DFT results

According to HSE06 on r2SCAN geometries, Zn on an interstitial site at the Frank sessile partial dislocation of interstitial type in cubic Si (silicon) (Fd$\bar{3}$m) (Burgers vector 1/3⟨111⟩, line along ⟨110⟩, fault plane (111), core structure: 5/7 ring, with every atom fourfold, one defect per 15.4 Å of line) (remark: not checked against measurements) has a most stable charge state at the dislocation core with the Fermi level at mid-gap of 0.00 e, a lowest-formation-energy charge state in the bulk crystal, E$_F$ at midgap of 1 e, a core-site defect level (+1/0) above bulk E$_v$ of 0.30 eV, a Fermi level above the bulk VBM at which the defect in the bulk changes between charge states +2 and +1 of 0.34 eV and a Fermi level above the bulk VBM at which the defect in the bulk changes between charge states +1 and 0 of 0.74 eV.